Simulation summary

Task: estimate the PBEsol result for the (0001) face of geikielite (TiMgO<sub>3</sub>) (space group R-3, rhombohedral) (13.9 Å thick film).
Answer: surface energy 1.12 J m⁻²

Task: estimate the PET-OMat-S (machine-learned potential) result for a monoclinic GaInO<sub>3</sub>(001) slab (17.7 Å thick film).
Answer: surface energy 1.30 J m⁻²

Task: estimate the EAM (force field) result for a hcp Ru(10-10) slab (4.7 Å thick film).
Answer: surface energy 2.93 J m⁻²

Task: estimate the PBE result for the (110) surface of TaNb3 (space group Fm-3m) (9.3 Å film) (remark: doubtful: it includes the strain energy of another functional's geometry).
Answer: surface energy 2.13 J m⁻²

Task: estimate the PBEsol result for the (100) surface of In2GaP3 (space group Imm2) (6.1 Å film).
Answer: surface energy 0.77 J m⁻²

Task: estimate the PBE result for the (11-20) surface of Ag2GaAlO4 (space group P-3m1) (6.0 Å film).
Answer: surface energy 0.77 J m⁻²

Task: estimate the r²SCAN result for a rhombohedral NbTiCN(11-20) slab (space group R3m, rhombohedral) (6.1 Å thick film).
Answer: surface energy 3.07 J m⁻²

Task: estimate the PBE result for an orthorhombic Al<sub>2</sub>BaSi<sub>2</sub>(010) slab (space group Pnma, orthorhombic) (4.3 Å thick film).
Answer: surface energy 0.77 J m⁻²

Q: What does PBE+D3 give for the (110) surface of rock-salt ZnO (space group Fm-3m) (7.7 Å film) (remark: doubtful: it includes the strain energy of another functional's geometry)?
A: The surface energy is 1.83 J m⁻².

Experimentally, Nb (Im-3m) has a mean surface energy of 2.1 J/m² (high temperature, near melting point).
Task: estimate the optB86b-vdW result for a bcc Nb(001) slab (16.5 Å thick film) (remark: doubtful: it includes the strain energy of another functional's geometry).
Answer: surface energy 2.64 J m⁻²

Q: What does PBE give for a rhombohedral ZnMgO<sub>2</sub>(11-20) slab (space group R3m, rhombohedral) (8.2 Å thick film)?
A: The surface energy is 1.09 J m⁻².

Task: estimate the r²SCAN+rVV10 result for an orthorhombic Ti<sub>2</sub>ZrHf<sub>2</sub>N<sub>5</sub>(010) slab (space group Imm2, orthorhombic) (6.6 Å thick film) (remark: doubtful: it includes the strain energy of another functional's geometry).
Answer: surface energy 1.79 J m⁻²

Q: What does PBEsol give for the (010) surface of LiTaO3 (space group Cmcm) (15.0 Å film)?
A: The surface energy is 3.15 J m⁻².

Task: estimate the PBE result for the (110) surface of zinc-blende AlP (space group F-43m) (5.8 Å film) (remark: doubtful: it includes the strain energy of another functional's geometry).
Answer: surface energy 0.95 J m⁻²

Task: estimate the PBE result for an orthorhombic B<sub>3</sub>As<sub>2</sub>Sb(100) slab (space group Imm2, orthorhombic) (3.5 Å thick film) (remark: doubtful: it includes the strain energy of another functional's geometry).
Answer: surface energy 0.99 J m⁻²

Q: What does vdW-DF-C09 give for the (001) surface of GeSiO4 (space group P21) (21.1 Å film) (remark: doubtful: it includes the strain energy of another functional's geometry)?
A: The surface energy is 1.65 J m⁻².

Q: What does MACE-MPA-0 (machine-learned potential) give for a tetragonal InRbS<sub>2</sub>(110) slab (space group I-42d, tetragonal) (5.2 Å thick film)?
A: The surface energy is 0.19 J m⁻².

Task: estimate the PET-MAD-S 1.6 (machine-learned potential) result for an orthorhombic NbTaAsP(100) slab (space group Imm2, orthorhombic) (5.0 Å thick film).
Answer: surface energy 2.56 J m⁻²

Q: What does MACE-MPA-0 (machine-learned potential) give for the (010) surface of Ga3PAs2 (space group Imm2) (11.8 Å film)?
A: The surface energy is 0.58 J m⁻².

Q: What does PET-MAD-S 1.6 (machine-learned potential) give for a tetragonal Zr<sub>2</sub>CN(110) slab (space group P4/mmm, tetragonal) (13.8 Å thick film)?
A: The surface energy is 1.62 J m⁻².

Q: What does LDA give for a rhombohedral AlGa<sub>2</sub>In<sub>2</sub>P<sub>5</sub>(11-20) slab (space group R3m, rhombohedral) (4.0 Å thick film) (remark: doubtful: it includes the strain energy of another functional's geometry)?
A: The surface energy is 0.71 J m⁻².

Q: What does PBEsol give for an orthorhombic Ga<sub>3</sub>AsSb<sub>2</sub>(010) slab (space group Imm2, orthorhombic) (6.3 Å thick film)?
A: The surface energy is 0.62 J m⁻².

Task: estimate the PBEsol+D3(BJ) result for a tetragonal Cu<sub>3</sub>Li(100) slab (space group I4/mmm, tetragonal) (7.3 Å thick film) (remark: doubtful: it includes the strain energy of another functional's geometry).
Answer: surface energy 2.03 J m⁻²

Task: estimate the r²SCAN result for an AlB2-type ZrB<sub>2</sub>(11-20) slab (7.8 Å thick film) (remark: doubtful: it includes the strain energy of another functional's geometry).
Answer: surface energy 3.51 J m⁻²

Q: What does PBE give for a CsCl-type RhFe(110) slab (4.3 Å thick film)?
A: The surface energy is 1.86 J m⁻².

As measured, Si3N4 (phase not stated) has a mean surface energy of 1.8 J/m² (clean powder).
Q: What does r²SCAN+D3(BJ) give for the (0001) surface of beta-Si3N4 (space group P63/m) (4.4 Å film) (remark: doubtful: it includes the strain energy of another functional's geometry)?
A: The surface energy is 3.35 J m⁻².

Task: estimate the PET-MAD-S 1.6 (machine-learned potential) result for a Ruddlesden–Popper TiLaKO<sub>4</sub>(100) slab (9.5 Å thick film).
Answer: surface energy 0.92 J m⁻²

Task: estimate the PBEsol result for a Ba2RbPCl2(11-20) slab (space group P-6m2, No. 187) (6.7 Å thick film).
Answer: surface energy 0.47 J m⁻²

Task: estimate the revPBE+D3(BJ) result for a tetragonal CdCaF<sub>4</sub>(101) slab (space group P4/mmm, tetragonal) (9.5 Å thick film) (remark: doubtful: it includes the strain energy of another functional's geometry).
Answer: surface energy 0.56 J m⁻²

Task: estimate the PBE result for the (010) surface of HfVSi4 (space group Amm2) (8.9 Å film).
Answer: surface energy 1.64 J m⁻²

Q: What does rev-vdW-DF2 give for a trigonal GeSiCSn(11-20) slab (space group P3m1, trigonal) (7.5 Å thick film) (remark: doubtful: it includes the strain energy of another functional's geometry)?
A: The surface energy is 0.94 J m⁻².

Q: What does PBE+D3 give for a tetragonal AgZn<sub>2</sub>Sr(110) slab (space group P4/mmm, tetragonal) (7.3 Å thick film) (remark: doubtful: it includes the strain energy of another functional's geometry)?
A: The surface energy is 0.81 J m⁻².